First-principles data

At the DFT-r2SCAN level, MnCo3B2 in Fmm2 shows an average distance d_avg from Co to the 15 nearest atoms of 2.477 Å.